Computed values

Compound & Symmetry & System & Functional & Remark & Result \\
\hline
TiBiFe2O6 & R3 & - & DFT (PBE) & - & total DOS at the Fermi energy 1.229 states/eV per atom; spin polarization near the Fermi level 13.78 %; largest atomic spin magnetic moment 3.414 μ_B \\
Ge & Cmcm, #63 & - & GFN1-xTB (tight binding) & - & lowest zone-center optical phonon frequency (negative if imaginary) 24.87 cm⁻¹ \\
MnVCS & P3m1 & -1.2% biaxial strain in the (0001) plane & DFT (PBEsol) & - & strain component in the direction normal to (0001) 0.519 % \\
InAlPAs & P3m1, #156 & - & DFT (PBEsol) & without LO-TO splitting & ω_max(Γ) 381 cm⁻¹ \\
potassium silver nickel fluoride (K2AgNiF6) & Fm-3m, #225 & - & DFT (PBE) & - & mean atomic volume 15 Å³ per atom \\
MnB4 & Immm & spins ferromagnetic & DFT (PBE) & - & magnetic moment 0.1 μB/atom \\
Zn3S2Se & P3m1, #156 & +2.4% isotropic strain within the (0001) plane & HSE06@PBE & - & calculated band gap 2.5 eV \\
strontium aluminum zirconium oxide (SrAl2ZrO6) & P4/mmm, #123 & - & DFT (PBE) & - & ΔE_f -2.9 eV atom⁻¹ \\
scandium indium boride (ScIn3B3) & R3m, #160 & +4.5% (0001) biaxial strain, out-of-plane dimension fixed & DFT (r2SCAN) & - & density of states within about 0.2 eV of the Fermi energy 0.368 states/eV per atom \\
Na6ZnGa2 intermetallic & R-3m, #166 & - & PET-MAD-S 1.6 (machine-learned potential) & - & VRH shear modulus G 8.69 GPa; Hill-averaged Young's modulus 22.87 GPa; Poisson's ratio (Voigt–Reuss–Hill average) 0.316; v_L (polycrystal) 3.658 km/s; polycrystalline transverse sound velocity 1.896 km/s; Debye characteristic temperature from elastic data 212.8 K \\
In4Se3S & P3m1, #156 & - & GW (G0W0@PBE) & - & calculated smallest direct gap 1.080 eV \\
tantalum germanide (Ta3Ge5) & Pmmm, #47 & - & DFT (PBE) & - & mean atomic volume 17 Å³ per atom \\